Simulation summary

YBS3O12 (C2/c), B vacancy; r2SCAN with HSE06 band edges (remark: further charges may be stable); unpaired electron count at charge +2 1; unpaired electron count at charge +1 0.00; unpaired electron count at charge -1 0.00; unpaired electron count at charge -2 1; unpaired electron count at charge -3 0.00
caesium hexachlorogermanate (Fm3̄m, cubic), Sb atom occupying a Ge lattice site (Sb_Ge); r2SCAN+rVV10 with HSE06 band edges; unpaired electron count at charge +1 0.00; unpaired electron count at charge 0 1; unpaired electron count at charge -1 0.00
La₂SiO₄Se (Pbcm, orthorhombic), vacancy on the Si sublattice (V_Si); r2SCAN with HSE06 band edges (remark: further charges may be stable); unpaired electron count at charge -3 1; unpaired electron count at charge -4 0.00
double perovskite Ba₂ZnMoO₆, Co atom occupying a Zn lattice site (Co_Zn); r2SCAN with HSE06 band edges (remark: further charges may be stable); unpaired electron count at charge +3 2; unpaired electron count at charge +2 3; unpaired electron count at charge +1 4; unpaired electron count at charge 0 3; unpaired electron count at charge -1 2
Sr₆CaZr(BO₃)₆ (R3̄, rhombohedral), vacancy on the O sublattice (V_O), Wyckoff position 18f (0.01, 0.26, 0.19); r2SCAN with HSE06 band edges; unpaired electron count at charge +2 0.00; unpaired electron count at charge 0 0.00; unpaired electron count at charge -1 1
bixbyite diindium trioxide, O interstitial (Oᵢ); r2SCAN with HSE06 band edges; unpaired electron count at charge +2 0.00; unpaired electron count at charge +1 1; unpaired electron count at charge 0 0.00; unpaired electron count at charge -2 0.00
zinc-blende gallium monoarsenide, P interstitial (Pᵢ); r2SCAN with HSE06 band edges; unpaired electron count at charge +1 0.00; unpaired electron count at charge 0 1; unpaired electron count at charge -1 0.00
K₃MnCrO₈ (R3m, rhombohedral), Ba atom occupying a K lattice site (Ba_K), Wyck. 3a, frac. coords. 0 0 0.19; r2SCAN with HSE06 band edges (remark: further charges may be stable; Its formation energy is below zero at every Fermi level, so either the crystal takes up this defect in bulk, or a competing phase that would limit it isn't listed); unpaired electron count at charge +1 0.00; unpaired electron count at charge 0 1